| formula | space group | system | functional | remark | isotropic ²⁹Si hyperfine coupling a [MHz] | axial ²⁹Si hyperfine coupling b (A∥ = a + 2b) [MHz] |
|---|---|---|---|---|---|---|
| diamond cubic Si | Fd-3m | B on Si's site next to Pt on Si's site, charge 0, spin 1/2, about C3v symmetry, nucleus: Si with 4 Si at 2.36 to 2.37 Å, 5.77 Å from the atom with the most spin, mean of 3 alike | hybrid DFT (HSE06) | the isotropic part lacks core polarization | -5.69 | -1.42 |